Computed values

With r2SCAN+U, we obtain for Cr4O(PO4)2 (space group P2_1/c, #14) a ⟨q_Bader⟩(Cr) of 1.50 e, a ⟨q_Bader⟩(P) of 3.87 e and a ⟨q_Bader⟩(O) of -1.53 e.
Calculations on Y2Nb2C3 (space group C2/m, #12) with r²SCAN yield a ⟨q_Bader⟩(Y) of 1.73 e, a ⟨q_Bader⟩(Nb) of 1.22 e and a ⟨q_Bader⟩(C) of -1.96 e.
Calculations on C24H20BrNO3 (space group P1, #1) with r2SCAN+rVV10 yield a ⟨q_Bader⟩(C) of 0.15 e, a ⟨q_Bader⟩(H) of 0.06 e, a ⟨q_Bader⟩(O) of -1.20 e, a ⟨q_Bader⟩(N) of -1.23 e and a ⟨q_Bader⟩(Br) of -0.09 e.
Calculations on Ag2CuPt2O6 (space group C2/m, #12) with r2SCAN+U yield a ⟨q_Bader⟩(Ag) of 0.60 e, a ⟨q_Bader⟩(Cu) of 1.24 e, a ⟨q_Bader⟩(Pt) of 1.59 e and a ⟨q_Bader⟩(O) of -0.94 e.
With r2SCAN+rVV10, we obtain for Sn3TeS2 (space group Immm, #71) a ⟨q_Bader⟩(Sn) of 0.92 e, a ⟨q_Bader⟩(Te) of -0.69 e and a ⟨q_Bader⟩(S) of -1.03 e.
Calculations on CaMgPt4 (space group F-43m, #216) with r²SCAN yield a ⟨q_Bader⟩(Ca) of 1.42 e, a ⟨q_Bader⟩(Mg) of 1.62 e and a ⟨q_Bader⟩(Pt) of -0.76 e.
Calculations on Ba3Ge2Sb2 (space group Immm, #71) with r2SCAN+rVV10 yield a ⟨q_Bader⟩(Ba) of 1.24 e, a ⟨q_Bader⟩(Ge) of -0.65 e and a ⟨q_Bader⟩(Sb) of -1.21 e.
With r2SCAN+rVV10, we obtain for Tl2Nb3Cl9 (space group C2/m, #12) a ⟨q_Bader⟩(Tl) of 0.77 e, a ⟨q_Bader⟩(Nb) of 1.39 e and a ⟨q_Bader⟩(Cl) of -0.63 e.
Calculations on Nb7O13 (space group P-1, #2) with r²SCAN yield a ⟨q_Bader⟩(Nb) of 2.32 e and a ⟨q_Bader⟩(O) of -1.25 e.
With r²SCAN, we obtain for Mg2InSn3 (space group P4/mmm, #123) a ⟨q_Bader⟩(Mg) of 1.46 e, a ⟨q_Bader⟩(In) of 0.17 e and a ⟨q_Bader⟩(Sn) of -1.03 e.
With r²SCAN, we obtain for Ca2MnIr2 (space group C2/c, #15) a ⟨q_Bader⟩(Ca) of 1.35 e, a ⟨q_Bader⟩(Mn) of 0.44 e and a ⟨q_Bader⟩(Ir) of -1.57 e.
With r²SCAN, we obtain for Ba5Nb2O9(O2) (space group C2/c, #15) a ⟨q_Bader⟩(Ba) of 1.59 e, a ⟨q_Bader⟩(Nb) of 2.77 e and a ⟨q_Bader⟩(O) of -1.23 e.
Calculations on NaUGeO5 (space group C2/c) with r2SCAN+U yield a ⟨q_Bader⟩(Na) of 0.91 e, a ⟨q_Bader⟩(U) of 2.92 e, a ⟨q_Bader⟩(Ge) of 2.47 e and a ⟨q_Bader⟩(O) of -1.26 e.
Calculations on Ba2AuTe3 (space group Cmcm, #63) with r2SCAN+rVV10 yield a ⟨q_Bader⟩(Ba) of 1.41 e, a ⟨q_Bader⟩(Au) of -0.42 e and a ⟨q_Bader⟩(Te) of -0.80 e.
With r²SCAN, we obtain for CaYRu4 (space group F-43m) a ⟨q_Bader⟩(Ca) of 1.29 e, a ⟨q_Bader⟩(Y) of 1.64 e and a ⟨q_Bader⟩(Ru) of -0.73 e.
Calculations on BaAgAuGeSe4 (space group C2, #5) with r2SCAN+rVV10 yield a ⟨q_Bader⟩(Ag) of 0.30 e, a ⟨q_Bader⟩(Ba) of 1.51 e, a ⟨q_Bader⟩(Au) of -0.05 e, a ⟨q_Bader⟩(Ge) of 1.03 e and a ⟨q_Bader⟩(Se) of -0.70 e.
Calculations on Co3Au2Ga8 (space group Cmmm) with r²SCAN yield a ⟨q_Bader⟩(Co) of -0.44 e, a ⟨q_Bader⟩(Au) of -0.97 e and a ⟨q_Bader⟩(Ga) of 0.41 e.
With r²SCAN, we obtain for Ba2Ir4GaGe4 (space group Cmcm) a ⟨q_Bader⟩(Ba) of 1.28 e, a ⟨q_Bader⟩(Ir) of -1.00 e, a ⟨q_Bader⟩(Ga) of 0.46 e and a ⟨q_Bader⟩(Ge) of 0.24 e.
With r²SCAN, we obtain for HoPt2Si2 (space group P4/nmm, #129) a ⟨q_Bader⟩(Ho) of 1.74 e, a ⟨q_Bader⟩(Pt) of -1.89 e and a ⟨q_Bader⟩(Si) of 1.02 e.
With r²SCAN, we obtain for NbV2Si6 (space group C222, #21) a ⟨q_Bader⟩(Nb) of 0.84 e, a ⟨q_Bader⟩(V) of 0.91 e and a ⟨q_Bader⟩(Si) of -0.44 e.
Calculations on RbLiSeO3·2H2O (space group P1, #1) with r²SCAN yield a ⟨q_Bader⟩(Rb) of 0.89 e, a ⟨q_Bader⟩(Li) of 0.90 e, a ⟨q_Bader⟩(H) of 0.63 e, a ⟨q_Bader⟩(Se) of 2.00 e and a ⟨q_Bader⟩(O) of -1.26 e.
With r²SCAN, we obtain for Y11Cu4Al9 (space group Cmmm) a ⟨q_Bader⟩(Y) of 1.43 e, a ⟨q_Bader⟩(Cu) of -1.51 e and a ⟨q_Bader⟩(Al) of -1.08 e.
Calculations on ScMg2Ga6 (space group P6/mmm, #191) with r²SCAN yield a ⟨q_Bader⟩(Sc) of 1.34 e, a ⟨q_Bader⟩(Mg) of 1.57 e and a ⟨q_Bader⟩(Ga) of -0.75 e.
With r2SCAN+rVV10, we obtain for C2H10ClN2O2P (space group P2_1, #4) a ⟨q_Bader⟩(C) of -0.35 e, a ⟨q_Bader⟩(H) of 0.34 e, a ⟨q_Bader⟩(P) of 3.46 e, a ⟨q_Bader⟩(O) of -1.53 e, a ⟨q_Bader⟩(N) of -1.16 e and a ⟨q_Bader⟩(Cl) of -0.77 e.